crystal & space group & case & method & result \\
\hline
Zr5Sn3O (zirconium tin oxide) & P63/mcm, no. 193 & strained +2.25% in shear between [0001] and [1-100] & DFT-r2SCAN & mean distance to the nearest neighbour 2.676 Å; shortest distance from Sn to its first shell of neighbours 2.927 Å; longest distance from Sn to its first shell of neighbours 3.728 Å \\
Ge4S4Te3Se & - & two-dimensional crystal & DFT (LDA) & mean distance to the nearest neighbour 2.505 Å; height between the outermost atoms 3.228 Å; lattice constant a 7.006 Å; mean distance from the Ge site to its 6 nearest neighbours 2.568 Å \\
ZnS & P3m1 & +2.4% uniaxial strain along [1-100], other dimensions held & DFT-r2SCAN & mean distance to the nearest neighbour 2.347 Å; shortest distance from S to its first shell of neighbours 2.345 Å; longest distance from S to its first shell of neighbours 2.363 Å \\
Ti3CN & R-3, no. 148 & in the unit cell of Zr3CN & DFT-PBEsol & mean distance to the nearest neighbour 2.255 Å; mean distance from the Ti site to its 4 nearest neighbours 2.279 Å \\